ThPd3Ba4O12 [#166] | r2SCAN meta-GGA | mean atoms-in-molecules (AIM) charge on Ba: 1.62 e | mean atoms-in-molecules (AIM) charge on Pd: 1.43 e | mean atoms-in-molecules (AIM) charge on Th: 2.67 e | mean atoms-in-molecules (AIM) charge on O: -1.12 e
Ga13Mg3 [#38] | r2SCAN meta-GGA | volume per atom: 18.0 Å^3/atom
MnCaBaS3 [#62] | r2SCAN meta-GGA | effective electron mass in the b direction: 0.43 m₀ | electron effective mass m_e* along the a direction: 0.97 m₀ | effective mass of electrons along the crystallographic c axis: 1.2 m₀
Al3NbTi2 [#65] | r2SCAN meta-GGA | B_0: 132 GPa
MnTa3B7 [#63] | r2SCAN meta-GGA | mean atoms-in-molecules (AIM) charge on Ta: 1.54 e | mean atoms-in-molecules (AIM) charge on Mn: 0.52 e | mean atoms-in-molecules (AIM) charge on B: -0.73 e
KBiC2O6 [#15] | r2SCAN shifted to the HSE06 gap + SOC | principal refractive index at 589 nm (axis inclined 20° to c): 1.74 | refractive index at 589 nm for light polarized along b: 1.88 | refractive index n at 44° from [100] (λ = 589 nm): 1.88
LaCaSr2O4 [#10] | r2SCAN meta-GGA | imaginary part of the interband dielectric function at 0.5 eV: 0.12 | imaginary part of the interband dielectric function at 0.75 eV: 1.7 | imaginary part of the interband dielectric function at 1 eV: 0.67 | imaginary part of the interband dielectric function at 1.25 eV: 0.41 | imaginary part of the interband dielectric function at 1.5 eV: 0.57 | imaginary part of the interband dielectric function at 2 eV: 0.32
Cs6SI2Cl2 [#12] | r2SCAN+rVV10 shifted to the HSE06 gap | refractive index at 589 nm for light polarized along b: 1.69 | refractive index n at 53° from [100] (λ = 589 nm): 1.69 | principal refractive index at 589 nm (axis inclined 35° to c): 1.73
lead diphosphate (Pb2P2O7) [#2] | r2SCAN meta-GGA | electron band mass: 0.99 m₀
Mo3Zn2O8 [#186] | r2SCAN+U | average atomic basin volume of zinc from Bader analysis: 9.6 Å³ | average atomic basin volume of molybdenum from Bader analysis: 9.9 Å³ | average atomic basin volume of oxygen from Bader analysis: 11.8 Å³
RuSe2 [Pnnm] | r2SCAN meta-GGA | single-crystal elastic constant C11: 226 GPa | single-crystal elastic constant C12: 63.4 GPa | single-crystal elastic constant C13: 112 GPa | single-crystal elastic constant C22: 325 GPa | single-crystal elastic constant C23: 61.4 GPa | single-crystal elastic constant C33: 249 GPa
SnSrSe2 [#8] | HSE06 hybrid DFT | calculated bandgap energy: 0.70 eV